First-principles data

* pseudomorphic In0.5Ga0.5As/InP(001), In atom (bonded to 4 As at 2.62 to 2.63 Å; 2.2 Å into the In0.5Ga0.5As from the interface) in a stack: PBEsol ΔSCF on HSE06 geometries (remark: atoms' shifts narrowly missed their lab check; one small model of the interface; the alloy is an ordered stand-in) In 3d XPS peak shift toward higher binding energy from the average position inside the In0.5Ga0.5As 0.02 eV, initial-state In 3d binding-energy shift with respect to the average line position in the In0.5Ga0.5As interior 0.01 eV, ΔBE(In 3d) from final-state screening (vs. In0.5Ga0.5As interior average) 0.01 eV
* gas-phase reaction GeH2Br⁻ → GeHBr⁻ + H: ωB97M-V//ωB97X-D3(BJ) (remark: not checked against measurements) 0 K dissociation energy 2.93 eV
* (110) surface of tungsten carrying 3.5 I per nm² on the terrace, etch step *WI + *I → WI2(g) (the W is an adatom, and takes I from the terrace), cell area 1.13 nm²: r²SCAN+rVV10 (remark: not checked against measurements; the open-shell product is less sure) E_des of the gaseous product 7.30 eV, desorption energy of the gaseous product from its lowest adsorbed form found 7.48 eV
* CuAu-ordered GaAlAs2 [P-4m2], Mn on Ga's site, an ordered alloy, in the growth that favours it most, with chemical potentials relative to the elements of -0.51 eV for Mn and -0.39 eV for Ga: r²SCAN with HSE06 band edges (remark: the defect may not keep this charge in a larger cell; not checked against measurements) formation energy E_f of the defect with charge -2 for a Fermi level at the top of the valence band 4.21 eV